{"formula": "boron migration along a Σ5 [001](210) symmetric tilt grain boundary of bcc-Mo", "xc": "r2SCAN", "remark": "this method missed its lab check", "excess energy of B on a substitutional site over the most favorable B configuration there [eV]": 0.00}